DFT results

Q: What does PBEsol give for Au2 I3 (R$\bar{3}$c, #167)?
A: The formation energy from the elements is -0.1 eV atom⁻¹.

Task: estimate the PET-OMat-S (machine-learned potential) result for CdS (Cmc21).
Answer: formation energy from the elements -0.6 eV atom⁻¹
Measurements on CdS (greenockite, P63mc) find a formation enthalpy of -161.9 kJ/mol (298.15 K).

Task: estimate the r2SCAN result for I1 In4 O4 P1 (C2/m, #12).
Answer: formation energy from the elements -1.1 eV atom⁻¹

Q: What does optB86b-vdW give for Ge4 Ni3 Pd1 (Pm, #6) (remark: doubtful: it includes the strain energy of another functional's geometry)?
A: The formation energy from the elements is -0.3 eV atom⁻¹.

Q: What does PBE+D3 give for Bi1 Cs2 O4 Sb1 (P1, #1)?
A: The formation energy from the elements is -1.4 eV atom⁻¹.

Q: What does PBE+D3(BJ) give for Al2PAs (P-4m2) (remark: doubtful: it includes the strain energy of another functional's geometry)?
A: The formation energy from the elements is -0.5 eV atom⁻¹.

Task: estimate the PBEsol result for Ge5 Si1 (P3m1, #156).
Answer: formation energy from the elements 0.0 eV atom⁻¹

Q: What does LDA give for Zr3TiO6Se2 (Pm)?
A: The formation energy from the elements is -3.0 eV atom⁻¹.